Simulation summary

crystal; symmetry; case; method; remark; result; observed
Pb₂VMo₂Se₁₀; P-3m1; at the lattice parameters of Sn₂VMo₂Se₁₀; r2SCAN+rVV10; -; "density of states within about 0.4 eV of the Fermi energy 0.743 states/eV per atom; spin polarization near the Fermi level 19.08 %; maximum atom-resolved spin moment 1.590 Bohr magnetons"; -
NiPdSi₂O₈; Imm2; -; DFT-PBEsol; doubtful: the average over energy may be far from the value at the Fermi level itself, and can even change the other way; density of states within about 0.4 eV of the Fermi energy 0.311 states/eV per atom; -
La₃Pt₇Pd₂; R-3m; -; DFT (LDA); -; density of states within about 0.4 eV of the Fermi energy 0.651 states/eV per atom; -
CaTi2O4-type Fe₃O₄; -; P = 15 GPa; DFT-PBEsol; not the ground state; "density of states within about 0.4 eV of the Fermi energy 0.881 states/eV per atom; spin polarization near the Fermi level -48.44 %; maximum atom-resolved spin moment 3.203 Bohr magnetons"; Fe3O4 (Fd-3m) at ambient pressure: ordered moment 3.7 μB (powder, for Fe, 298 K, B (octahedral) site, room temperature uncertain)